Computed values

LAK on r2SCAN geometries gives a Zn atom (bonded to 4 O; 2.93 Å from the defect) at interstitial H (charge +1; as a hydroxyl; nearest metals Zn at 2.4 Å, In at 2.4 Å, Zn at 2.6 Å, Ga at 2.7 Å and Zn at 2.9 Å) in amorphous In-Ga-Zn oxide (In:Ga:Zn = 2:2:1) (remark: such values missed their lab check; a learned potential made the glass) a nuclear quadrupole coupling constant C_Q of ⁶⁷Zn of -15.3 MHz. ωB97X-D3(BJ) predicts that the gas-phase oxidative addition of NH3 to Ru(CO)4 to form RuH(NH2)(CO)4 has a molar activation entropy from infinitely separated reactants along the singlet reaction path at 1 bar and 298 K of -147.8 J/(mol K) and a zero-point energy correction to the activation enthalpy from separated reactants (singlet pathway) of -3.5 kJ mol⁻¹. DFT-PBEsol predicts that substitutional Ge in nickel (remark: the same calculation in RPBE missed its lab check) has a trace of the relaxation volume tensor of 2.2 Å3, a slope of the defect formation energy versus biaxial strain in the (111) plane (tensile positive) of -44 meV/% and a dE_f/dε (uniaxial stress ∥ [100], tensile ε > 0) of -8 meV/%. ωB97M-V/C-PCM//B3LYP-D4 gives the wet-chemical oxidation of the Si-H bond in a SiH(SiH3)2-H cluster representing silicon by aqueous HO2⁻ (1 further explicit water, etchant at 1 mol/L, multistep oxidation) (remark: this method missed its lab check; probably too high, as this functional overestimates saddles with a long O-O bond; with so few waters the separated reactants lie too high, so the etchant seems too reactive) a Gibbs free energy of activation ΔG‡ at 25 °C for the greatest climb from the reactants or any previously reached minimum of 62.5 kJ mol⁻¹ and a log10(k_Eyring/s⁻¹) per bond at 25 °C with 1 mol/L etchant of 1.8.